First-principles data

monoclinic HfO2 [P21/c], vacancy of Hf, net spin 1 μB at charge -1 and 0 μB at charge -2, in a metastable form at charge -2 by DFT-r2SCAN (remark: one charge is never the lowest (negative U); one vibration describes it poorly; such barriers missed their lab check, and real ones can be far lower) → classical barrier for electron capture at charge state -1 (configuration-coordinate diagram) 0.43 eV